First-principles data

a freestanding (100)-oriented tetragonal HfO2 (P42/nmc) thin film with a thickness of 8 cation layers (Miller indices refer to a 3.6 × 3.6 × 5.2 Å cell, 1 O per 37 Å² cell on each surface replaced by 2 Cl each) was studied in r2SCAN on r2SCAN+rVV10 geometries (remark: not checked against measurements; it may have no barrier to the lower form; only metastable), where its surface energy (mean of both faces, relative to the crystal and free HCl and H2O at 0 K) equals 0.56 J/m2, its formation energy relative to bulk monoclinic P21/c and gas-phase HCl and H2O at 0 K equals 309.5 meV per cation and its absolute vacuum-level difference between the two surfaces equals 0.00 eV.
a freestanding (101)-oriented tetragonal Hf0.5Zr0.5O2 (P42/nmc) thin film with a thickness of 5 cation layers (3.6 × 3.6 × 5.2 Å cell setting, Hf/Zr ordered in alternate layers, substitutional NH on 4 O site(s) per 45 Å² of each surface) was studied in one-shot HSE06 on r2SCAN+rVV10 orbitals and geometries (remark: not checked against measurements), where its surface energy (mean of both faces, relative to the crystal and free NH3 and H2O at 0 K) equals 2.65 J/m2, its formation energy relative to bulk monoclinic P21/c and gas-phase NH3 and H2O at 0 K equals 872.1 meV per cation, its ΔE_bulk of the parent phase relative to the m-phase (P21/c) equals 125.9 meV per cation and its reaction energy ΔE per replacement of O with NH on the pristine film, consuming NH3 and releasing H2O (negative if favourable) equals 1.035 eV.